Calculated properties

## Ca7LaZn2 in Amm2
r²SCAN results
mean distance from La to its 12 nearest neighbours: 3.908 Å